First-principles data

wurtzite GaN with Mg on 8.33% of the cation sites and Ti on 8.33% of the cation sites, (0001) film at +2% biaxial strain, one quasi-random Ga40Mg4Ti4N48 cell, lowest unconstrained path found for polarization reversal in 48 formula units; r2SCAN (remark: not checked against measurements); ferroelectric switching barrier 88.4 meV per formula unit
oxygen vacancy in amorphous tin–zinc oxide (Sn:Zn atomic ratio 1:2), mean across sites; DD-PBE0 + transition-state theory with r2SCAN prefactors (remark: a learned potential made the glass; not checked against measurements; in r2SCAN it would probably ionise first at most sites; a larger cell would probably lower r2SCAN's barrier at most sites); lg(k/s⁻¹) of lowest-barrier vacancy hopping at 100 °C in charge state 0 -5.7; lg(k/s⁻¹) of lowest-barrier vacancy hopping at 250 °C in charge state 0 -0.1; lg(k/s⁻¹) of lowest-barrier vacancy hopping at 400 °C in charge state 0 3.0